DFT results

calcium uranium niobium oxide (CaUNbO$_6$) (P-31c) / r²SCAN+U / shortest Nb–O distance: 2.00 Å / shortest U–O distance: 2.15 Å / shortest Ca–O distance: 2.42 Å
lithium indium rhodium oxide (Li$_2$InRhO$_4$) (P2/m) / r²SCAN / shortest Rh–O distance: 2.08 Å / shortest Li–O distance: 2.12 Å / shortest In–O distance: 2.16 Å
K$_2$Ga$_2$As$_2$O$_7$ (Imm2) / r²SCAN / shortest As–O distance: 1.76 Å / shortest Ga–O distance: 1.81 Å / shortest K–O distance: 2.74 Å
LaSeS (P21/c) / r²SCAN / NN Se–Se separation: 2.47 Å / shortest La–S distance: 2.92 Å
TaMnPt$_6$ intermetallic (P4/mmm) / r²SCAN / NN Pt–Pt separation: 2.75 Å / shortest Ta–Pt distance: 2.77 Å / shortest Mn–Pt distance: 2.79 Å
ZrTi$_3$Zn intermetallic (P-1) / r²SCAN / NN Zn–Zn separation: 2.65 Å / NN Ti–Ti separation: 2.67 Å / shortest Zr–Ti distance: 2.88 Å
indium uranium tin bromide (In$_2$USnBr$_8$) (P-1) / r²SCAN+U / shortest U–Br distance: 2.74 Å / shortest Sn–Br distance: 2.92 Å / shortest In–Br distance: 3.03 Å
Ba$_2$SrGa$_2$ intermetallic (P-3m1) / r²SCAN / shortest Sr–Ga distance: 3.35 Å / shortest Ba–Ga distance: 3.41 Å
tantalum cobalt silicide (Ta$_2$Co$_3$Si) (P6$_3$/mmc) / r²SCAN / shortest Co–Si distance: 2.34 Å / shortest Ta–Co distance: 2.69 Å
MnPd6Ge (P4/mmm) / r²SCAN / shortest Pd–Ge distance: 2.73 Å / NN Pd–Pd separation: 2.73 Å / shortest Mn–Pd distance: 2.77 Å
BiCrGeO$_5$ (P-1) / r²SCAN+U / shortest Ge–O distance: 1.74 Å / shortest Cr–O distance: 1.92 Å / shortest Bi–O distance: 2.14 Å
Ca2Au3Zn4Sn (P-4m2) / r²SCAN / shortest Au–Zn distance: 2.50 Å / shortest Zn–Sn distance: 2.69 Å / shortest Ca–Zn distance: 3.26 Å
calcium yttrium magnesium sulfide (Ca$_3$Y$_3$MgS$_8$) (R-3m) / r²SCAN / shortest Mg–S distance: 2.66 Å / shortest Y–S distance: 2.75 Å / shortest Ca–S distance: 2.81 Å
Pd3Pt3Ge2 (Pmmm) / r²SCAN / shortest Pt–Ge distance: 2.74 Å / NN Pd–Pd separation: 2.75 Å / shortest Pd–Pt distance: 2.76 Å
La$_2$YFeBi intermetallic (P4/mmm) / r²SCAN+rVV10 / shortest La–Fe distance: 2.50 Å / shortest Y–Fe distance: 2.77 Å / shortest Y–Bi distance: 3.54 Å
Sr$_2$Rh$_{12}$Sn$_7$ intermetallic (P-6) / r²SCAN / shortest Rh–Sn distance: 2.54 Å / shortest Sr–Rh distance: 3.35 Å / shortest Sr–Sn distance: 3.38 Å